compound; space group; case; method; remark; mean P–P distance (defect P to 4 neighbours, 64-site cell, 1 k-point) [Å]
zinc-blende GaP; F-43m; P on Ga's site, charge +1, Td symmetry; HSE06 at r²SCAN's lattice; the cell may be too small; 2.311